Calculated properties

Within rev-vdW-DF2//r²SCAN+rVV10, (ethylcyclopentadienyl)(pyrrolyl)ruthenium adsorbed on a full inhibitor layer of acetic acid (bound by AcOH + OH* → C2H3O2* + H2O; 3.4 per nm²), less one molecule per cell, on a-SiO2 slab with 4.1 surface OH per nm² (cell footprint 1.45 nm²) (remark: not checked against measurements; one patch of a glass that a learned potential made; the slab has a lower form) is found to have a molecular adsorption energy, E(surface + molecule) − E(surface) − E(molecule) of -1.03 eV.